DFT results

orthorhombic CdZnBe2Se3Te in Pmm2 by r2SCAN+D3(BJ) => excess enthalpy over a mechanical mixture of Pmm2 Be2Cd2Se3Te and Pmm2 Be2Zn2Se3Te 9.677 meV atom⁻¹